{"formula": "triclinic Na2InSbI3Br3", "sg": "P1, triclinic", "xc": "TASK", "hole mass (harmonic mean over directions) [m_e]": 0.441}